PBEsol ΔSCF on r²SCAN geometries predicts that a Ti atom (bonded to 5 N at 2.03 to 2.14 Å; 2.1 Å from the defect's centre; in the electrode's outer plane) at an O vacancy (2.0 Å into the amorphous HfO2 from the electrode's outer plane) in a stack of TiN(001)/a-HfO2/TiN(001) stack (remark: atoms' shifts narrowly missed their lab check; one small model of the interface; the stack has a lower, rebuilt form) has a Ti 2p chemical shift relative to the same atom in the absence of the defect of -0.49 eV, a Ti 2p core-level shift in the initial-state approximation, with respect to the same atom in the absence of the defect of -0.60 eV and a core-hole screening contribution to the Ti 2p shift with respect to the same atom in the absence of the defect of 0.11 eV.
PBEsol ΔSCF on r²SCAN geometries predicts that a W-for-Ti substitution in rutile titania (charge +2, atom: Ti with 6 O at 1.87 to 2.06 Å, 3.0 Å from the defect) (remark: such values missed their lab check, which had only other elements) has a Ti 2p core-level binding energy shift from the defect-free crystal of 0.06 eV.